First-principles data

According to r2SCAN molecular dynamics, one impact of a neutral 25 eV Ar atom on partially F-exchanged Cl–Si(100)-(2×1), one Cl per dimer atom before 6.8 exchanges of Cl for F per nm² (incident at 0° to the surface normal, trajectory 1.31 Å and 0.63 Å from two Si atoms at 2.5 Å and 3.8 Å below the top respectively, 0 K slab, depth zero at the host's highest atom and increasing inward) (remark: one trajectory, not a mean) has an E_kin of the projectile at 37.3 fs of 22.09 eV, an E_kin of the projectile at 43.5 fs of 19.33 eV, an E_kin of the projectile at 54.5 fs of 12.22 eV, an E_kin of the projectile at 72.4 fs of 4.26 eV, an E_kin of the projectile at 223.1 fs of 0.41 eV and an E_kin of the projectile at 373.1 fs of 0.16 eV.